DFT results

Compound, Symmetry, Case, Functional, Remark, Result
ordered MnTe0.375Se0.625, "Cm, no. 8", -, PBEsol+DMFT, not the ground state, long-time d-shell moment in the paramagnet (maximum over sites) 3.892 μ_B; largest unscreened (instantaneous) d-shell local moment 4.002 μ_B
Mo2Re2S5TeSe2, "Pm, no. 6", +1.5% uniaxial strain along [100], r²SCAN, -, average DOS within approximately ±0.4 eV of the Fermi level 0.412 states/eV per atom